orthorhombic BaNi$_{2}$P$_{4}$; rMS-RPBEl; theoretical band gap 0.0 eV
Pb3SnSe4 [R-3m], -2% biaxial strain in the (0001) plane; HISS; theoretical band gap 0.2 eV
tetragonal LiCa$_{2}$PSe [No. 123], ε$_{biax}$ = -4.5% in the (001) plane, all other strains zero; r2SCAN; lowest optical phonon at the zone centre (negative if imaginary) -84.64 cm⁻¹; mean electronic relative permittivity 6.193; long-wavelength refractive index (mean over directions) 2.489
trigonal MgZn$_{2}$As$_{2}$ [No. 164]; MS2 (remark: doubtful: it includes the strain energy of another functional's geometry); energy of formation -0.3 eV per atom
trigonal AlInBAs3 [P3m1]; r2SCAN; lattice constant a 3.905 Å; lattice constant c 9.816 Å; density 4.834 g/cm³; mean distance to the nearest neighbour 2.311 Å
gray As [R-3m], -3% uniaxial strain along [11-20]; HSE06+D3(BJ); lowest optical phonon at the zone centre (negative if imaginary) 185.0 cm⁻¹
trigonal Sn$_{2}$SiS$_{2}$Se$_{4}$ [No. 156]; r2SCAN+D3(BJ); volume 24 Å³ per atom
cubic Ba$_{2}$TiSnSe$_{6}$ [No. 225]; PBEsol+DMFT; largest lasting moment of a d shell in the paramagnet 0.038 μB; largest instantaneous moment of a d shell 1.478 μB; mass enhancement of the quasiparticles 1.020
tetragonal KHg$_{2}$GaSe$_{4}$ [No. 82]; r2SCAN; highest zone-centre vibration of the computed cell 225.4 cm⁻¹
cubic HfRh$_{3}$B [No. 221]; PBEsol+DMFT; largest lasting moment of a d shell in the paramagnet 0.041 μB; largest instantaneous moment of a d shell 1.211 μB
trigonal Mg$_{2}$TiO$_{4}$ [No. 164]; AM05 (remark: doubtful: it includes the strain energy of another functional's geometry); energy of formation -2.8 eV per atom [observed: Mg2TiO4 (Fd-3m): formation enthalpy = -2164 kJ/mol (298 K)]
orthorhombic PbS$_{2}$ [No. 58]; TM; volume 27 Å³ per atom
rhombohedral Sr$_{2}$AgO$_{2}$I [No. 166], fixed Sr$_{2}$AgO$_{2}$Br cell; PBEsol; lowest optical phonon at the zone centre (negative if imaginary) 58.72 cm⁻¹
tetragonal V$_{2}$MoRu [No. 123]; HSE06; density of states within about 0.2 eV of the Fermi level 0.314 states/eV per atom; mean Fermi velocity 5.351 10⁵ m/s
monoclinic W$_{4}$Si$_{3}$Ge [No. 12]; PET-MAD-S 1.6 (machine-learned potential); shear modulus (Hill average) 81.33 GPa; Young's modulus (Hill average) 212.5 GPa; Poisson's ratio (Hill average) 0.306; longitudinal speed of sound in a polycrystal 4.848 km/s; transverse speed of sound in a polycrystal 2.560 km/s; elastic Debye temperature 346.1 K
Pb3Si4Ge7 [R3m]; HSE06; density of states within about 0.4 eV of the Fermi level 0.091 states/eV per atom
tetragonal Ti$_{2}$Nb$_{2}$CN$_{3}$ [No. 99]; HSE06; theoretical band gap 0.0 eV
Ti6PtAs2 [P-62m]; HSE06; volume 16 Å³ per atom
cubic Cd$_{4}$S$_{3}$O [No. 215]; HSE06; mean electron mass 0.15 electron masses
tetragonal MgCu$_{2}$Ga [No. 123]; HSE06; volume 14 Å³ per atom
rhombohedral AcGaF$_{6}$ [No. 166], at 12 GPa; r2SCAN+SOC; theoretical smallest direct gap 7.786 eV
orthorhombic LaIrRh [No. 74]; HSE06; volume 19 Å³ per atom
orthorhombic SrCaNi$_{2}$Ag$_{2}$Si$_{4}$ [No. 21]; PBEsol; energy of formation -0.4 eV per atom
tetragonal KAuC$_{2}$ [No. 131]; PBEsol; volume 24 Å³ per atom